DFT results

formula; system; theory; remark; isotropic ²⁷Al hyperfine coupling a [MHz]; axial ²⁷Al hyperfine coupling b (A∥ = a + 2b) [MHz]
AlN; Si–N complex (Si_Al–N_i), charge -1, spin 1/2, about C1 symmetry, nucleus: Al with 4 N at 1.89 to 1.91 Å, 2.69 Å from the atom with the most spin; PBEsol on HSE06 geometries; "this charge is never the stable one; the isotropic part lacks core polarization"; 5.55; 6.19